DFT results

- (2×1)-reconstructed silicon (100) surface with one bromine atom bonded to each dimer atom, one impact of a neutral 5 eV Cl atom, incident along the normal, on a line that passes 0.93 Å from Br 2.1 Å above the top and 0.70 Å from Si at the top, slab at 0 K, depths below the host's highest atom, negative above it: r²SCAN molecular dynamics (remark: one trajectory, not a mean) total kinetic energy of the slab atoms after 75.3 fs 2.63 eV, total kinetic energy of the slab atoms after 93.8 fs 2.39 eV, total kinetic energy of the slab atoms after 133.1 fs 1.85 eV, total kinetic energy of the slab atoms after 174.6 fs 1.32 eV, total kinetic energy of the slab atoms after 195.1 fs 0.94 eV, total kinetic energy of the slab atoms after 237 fs 0.91 eV
- aluminum nitride (AlN) (F-43m), Zn_Al at the ISF on the (111) plane, charge -1: r²SCAN (VASP) Bader charge on Zn at the site closest to the fault plane 1.1 e, d_min(Zn–N) at the site closest to the fault plane 2.004 Å, distance of the Zn atom from its nominal position when occupying the site nearest the fault plane 0.03 Å, zinc Bader net charge away from the fault (bulk-like site) 1.1 e, shortest Zn–N bond length far from the fault 2.016 Å, off-center displacement of Zn far from the fault 0.01 Å